DFT results

HSE gives a Sr dopant on a Hf site (SrHf) in monoclinic hafnium dioxide (total spin moment of 2 μB in the +2 charge state and 1 μB in the +1 charge state, with a metastable structure in the +1 charge state) (remark: from an extrapolated curve; such barriers missed their lab check, and real ones can be far lower) a classical electron capture barrier at charge +2 from the configuration coordinate diagram of 2.23 eV.

DD-r²SCAN predicts that Zn on a lattice site (ZnSi) in c-silicon (spin-polarized, total moment 1 μB at charge state -1 and 0 μB at charge state -2) (remark: the carrier changes its orbital on the way; this level is far from its measurements; such barriers missed their lab check, and real ones can be far lower) has a classical electron capture barrier at charge -1 from the configuration coordinate diagram of 0.19 eV, an electron capture barrier from Marcus theory (initial charge state -1) of 0.31 eV and a non-radiative hole-capture barrier by Marcus theory, starting from charge state -2 of 0.52 eV.

r²SCAN gives a Sb dopant on a N site (SbN) in β-silicon nitride (3-coordinate N site, mean N–Si bond length 1.74 Å, spin-only moments 0 μB (charge 0) and 1 μB (charge -1)) (remark: it has rearranged away from the named sites; one charge is never the lowest (negative U); the carrier changes its orbital on the way; from an extrapolated curve; such barriers missed their lab check, and real ones can be far lower) a classical electron capture barrier at charge 0 from the configuration coordinate diagram of 0.09 eV and a hole capture barrier Eb (classical, CCD, initial charge state q = -1) of 1.67 eV.

HISS gives Ru on Ga's site in wurtzite GaN in P63mc (net spin 1 μB at charge 0 and 2 μB at charge -1, in a metastable form at charge -1) (remark: a lower electronic state was found; the carrier changes its orbital on the way; from an extrapolated curve; such barriers missed their lab check, and real ones can be far lower) a hole capture barrier Eb (classical, CCD, initial charge state q = -1) of 2.01 eV.

DD-r²SCAN predicts that a defect pair of interstitial H and interstitial F (Hᵢ–Fᵢ) in alpha-quartz silicon dioxide (total spin moment of 1 μB in the +1 charge state and 0 μB in the 0 charge state, with a metastable structure in the +1 charge state) (remark: from an extrapolated curve; such barriers missed their lab check, and real ones can be far lower) has a hole capture barrier Eb (classical, CCD, initial charge state q = 0) of 0.00 eV and a non-radiative hole-capture barrier by Marcus theory, starting from charge state 0 of 0.02 eV.

DD-r²SCAN gives a Li dopant on an In site (LiIn) in bixbyite indium sesquioxide in Ia3̄, no. 206 (6-coordinate In site, mean In–O bond length 2.19 Å, spin-only moments 1 μB (charge -1) and 0 μB (charge -2)) (remark: one charge is never the lowest (negative U); such barriers missed their lab check, and real ones can be far lower) a classical electron capture barrier at charge -1 from the configuration coordinate diagram of 0.02 eV and an electron capture barrier from Marcus theory (initial charge state -1) of 0.03 eV.

r²SCAN predicts that the O vacancy (VO) in monoclinic zirconium oxide in P2₁/c, no. 14 (3-fold Zr-coordinated O site, mean distance 2.09 Å, total magnetic moment 1 μB for q = +1 and 0 μB for q = 0, metastable configuration for q = 0) (remark: such barriers missed their lab check, and real ones can be far lower) has a classical electron capture barrier at charge +1 from the configuration coordinate diagram of 0.00 eV and an electron capture barrier from Marcus theory (initial charge state +1) of 0.00 eV.

HISS predicts that Se on O's site in InGaZnO4 in P2/m (with its cations ordered, on the O site with 2 Ga + 2 Zn neighbours at a mean 2.03 Å, net spin 1 μB at charge +3 and 0 μB at charge +2, in a metastable form at charge +3) (remark: one charge is never the lowest (negative U); the carrier changes its orbital on the way; such barriers missed their lab check, and real ones can be far lower) has a classical electron capture barrier at charge +3 from the configuration coordinate diagram of 0.86 eV, an electron capture barrier from Marcus theory (initial charge state +3) of 1.28 eV, a hole capture barrier Eb (classical, CCD, initial charge state q = +2) of 0.17 eV and a non-radiative hole-capture barrier by Marcus theory, starting from charge state +2 of 0.17 eV.